Computed values

GFN1-xTB (tight binding) run on Nb3S2 [I4/mmm] (remark: doubtful: it relaxed to a cell whose proportions differ from the given one's by over 8%) finished: C33 = 127.8 GPa, C44 = 40.67 GPa, Poisson's ratio from the Hill-averaged bulk and shear moduli = 0.278
PBEsol run on hexagonal Ge2Bi2Te5 [P-3m1], -1.6% biaxial strain in the (0001) plane finished: computed minimum direct band gap = 0.707 eV
r2SCAN run on EuMg5 [P6/mmm] finished: lowest zone-center optical phonon frequency (negative if imaginary) = 52.49 cm⁻¹
rev-vdW-DF2 run on Sn₂H₂Cl₄ [P2₁/c, No. 14] (remark: doubtful) finished: hole effective mass mh* harmonically averaged over directions = 2.449 m_0
LDA run on NaAg2ScCl6 [R3] (remark: doubtful) finished: me* = 2.55 m_0
PBEsol run on AlAgY [C2/m, No. 12] (remark: without LO-TO splitting) finished: top zone-centre optical mode = 324 cm⁻¹
LDA run on GaAlNBi [Pmn2₁, No. 31], under biaxial strain of +1.2% in the (010) plane finished: computed band gap Eg = 0.00 eV
PBEsol run on NiPdCoFe [P2/m, No. 10], under biaxial strain of -0.5% in the (001) plane finished: unit-cell edge length a = 4.324 angstrom, lattice parameter b = 2.598 angstrom, c = 4.415 angstrom, crystal density = 9.836 g/cm^3, mean nearest-neighbour (NN) spacing = 2.522 angstrom, shortest bond length from Ni to its first coordination sphere = 2.522 angstrom
r2SCAN run on SnBa₃Te₄ [Pmm2, No. 25] finished: vt (polycrystal) = 1.744 km/s, θD from elastic constants = 166.2 K
PBEsol+DMFT run on IrRu₂Ti₃ [I4/mmm, No. 139], under biaxial strain of +2.4% in the (001) plane finished: largest long-lived d-shell local moment in the paramagnetic state = 0.139 Bohr magnetons, largest instantaneous d-shell magnetic moment = 1.566 Bohr magnetons, effective mass enhancement = 1.149
r2SCAN run on LuBiSi2O7 [C2] finished: hole effective mass mh* harmonically averaged over directions = 1.251 m_0, median of the optical transition energies = 9.551 eV
MACE-MPA-0 (machine-learned potential) run on antiperovskite SnBa₃O, +3% [001] uniaxial strain, lateral dimensions fixed finished: lowest zone-center optical phonon frequency (negative if imaginary) = 40.07 cm⁻¹
HSE06 run on Mg2AsP7 [P1] finished: longest Mg–neighbour distance in the first coordination sphere = 2.927 angstrom
SevenNet-0+D3(BJ) (machine-learned potential) run on KZnCoH6 [P312] (remark: doubtful) finished: G_Hill = 19.89 GPa, VRH Young's modulus = 51.39 GPa, C11 = 94.58 GPa, C12 = 47.81 GPa, C13 = 14.29 GPa, C33 = 55.23 GPa
r2SCAN run on CsCdSbP2 [C2/m] finished: heat of formation = -0.26 eV per atom
r2SCAN run on MnCsF₆ [R3̄m, No. 166], constrained to the CsReF₆ lattice finished: mean nearest-neighbour (NN) spacing = 1.951 angstrom, average distance from the Mn site to its 6 nearest neighbors = 1.772 angstrom